1. tetragonal MnTiTe8 (space group P422, No. 89): WC (remark: doubtful: it includes the strain energy of another functional's geometry) mixing energy relative to TiTe4 and MnTe4 in the P4/mcc structure 10.07 meV/atom